Simulation summary

| formula | space group | system | functional | lowest optical phonon at the zone centre (negative if imaginary) [cm⁻¹] |
|---|---|---|---|---|
| BaZnO2 (barium zincate) | Cmcm | at 8 gigapascals | rigid-ion Morse (force field) | 91.90 |